Computed values

DFT (PBE) predicts that Al2GaInO6 [R3] has a mean electron mass of 0.30 electron masses.
DFT (PBEsol) predicts that HfZrGeTiO8 [I-4] has a mean electron mass of 2.40 electron masses.
vdW-DF-cx gives WSSe [Cm] (uniaxial ε_[010] = +3%, ε⊥ = 0) a mean electron mass of 0.51 electron masses.
r2SCAN meta-GGA gives TiZrBa2O6 [Fm-3m] (uniaxial ε_[110] = +1.5%, ε⊥ = 0) (remark: doubtful: the result may have an error that comes from the set-up or the analysis) a mean electron mass of 0.67 electron masses.
r2SCAN+rVV10 predicts that ZrLi4CO6 [C2] (in the Li4TiCO6 lattice) has a mean electron mass of 1.58 electron masses.
DFT (PBEsol) predicts that MgCrO4 [Cmcm] (+2% uniaxial strain along [001]) (remark: doubtful) has a mean electron mass of 2.66 electron masses.
DFT (PBEsol) gives ZnCd4MgS6 [P3m1] (+2.4% biaxial (10-10) strain at constant perpendicular cell length) a mean electron mass of 0.14 electron masses.
DFT-LDA gives Pb4SSe2Te [Pm] a mean electron mass of 0.34 electron masses.
DFT (PBEsol) gives Ti3Hf3N4O6 [Cm] ((001) biaxial strain, ε = -1.2%) a mean electron mass of 0.90 electron masses.
DFT (PBEsol) gives LiC [Immm] a mean electron mass of 0.57 electron masses.
DFT (PBEsol) gives GeSi5N8 [Pm] (+1.2% biaxial strain in the (010) plane) (remark: doubtful) a mean electron mass of 0.46 electron masses.
r2SCAN meta-GGA gives KH2PO3Te [Cm] (uniaxial ε_[010] = +2.4%, ε⊥ = 0) a mean electron mass of 0.65 electron masses.
r2SCAN meta-GGA gives GeHfO4 [P321] a mean electron mass of 0.62 electron masses.
LDA (VWN) predicts that InScN2 [P3m1] has a mean electron mass of 0.21 electron masses.
DFT (PBE) gives ZnHgS2 [Cm] ((001) biaxial strain, ε = +1.6%) a mean electron mass of 0.06 electron masses.
DFT (PBEsol) gives ScLiO2 [P41212] a mean electron mass of 0.61 electron masses.
Measurements on InP (F-43m) find an electron mass of 0.077 m_e (zincblende, 300 K). TASK predicts that zinc-blende InP [F-43m] has a mean electron mass of 0.12 electron masses.
DFT (PBEsol) predicts that ZnMgO2 [Cm] (under 6 GPa) has a mean electron mass of 0.27 electron masses.
r2SCAN+rVV10 gives Sn5MgO6 [P4mm] ((001) biaxial strain, ε = -1.5%) (remark: doubtful: the gap is so narrow that the bands may be inverted) a mean electron mass of 0.37 electron masses.
GLLB-SC gives CaZn2P2 [P-3m1] (-1.5% biaxial strain in the (11-20) plane) a mean electron mass of 0.32 electron masses.
DFT-LDA gives SnCe2O6 [P-3m1] a mean electron mass of 2.15 electron masses.
r2SCAN meta-GGA gives ZrHf2SiO8 [I-4m2] (in the Hf2TiSiO8 lattice) a mean electron mass of 0.68 electron masses.
DFT (PBEsol) gives orthorhombic MgGeN2 [Pna21] (+1% strain applied along the [010] axis) a mean electron mass of 0.24 electron masses.
PBE+D3(BJ) gives Zn5MgSe3Te3 [P3m1] a mean electron mass of 0.11 electron masses.